Calculated properties

HSE06 ΔSCF on r²SCAN+rVV10 geometries gives a Hf atom (in C6H18HfN3; bonded to 3 N, and to Si of the surface) of the adsorbed product of the step Si-H* + Hf(NMe2)4 → Si-Hf(NMe2)3* + HNMe2 on 4H-SiC(0001), with one H on each top Si atom (coverage 1.02 per nm²) (remark: not checked against measurements; the product may have lower forms; less sure for a transition metal in a compound) a core-level Hf 4f7/2 binding-energy shift (relative to Hf bonded to 4 N in gaseous Hf(NMe2)4) of 0.38 eV.
LAK ΔSCF on r²SCAN geometries gives a Ga atom (neighbours O at 1.84, 1.85, 1.86 and 1.88 Å; nearest metal Ga at 2.87 Å; 2.15 Å from the defect) at an O vacancy (charge +2; the missing O was bonded to 4 Ga; nearest metals Ga at 2.1 Å, Ga at 2.1 Å, Ga at 2.1 Å, Ga at 2.2 Å and Ga at 3.3 Å) in indium gallium oxide (amorphous, 1 In per 2 Ga) (remark: not checked against measurements; a learned potential made the glass; without the cell's charged background, about 0.2 eV higher per unit of positive charge) a core-level Ga 2p binding-energy shift (relative to its element's mean in the defect-free film) of 0.67 eV.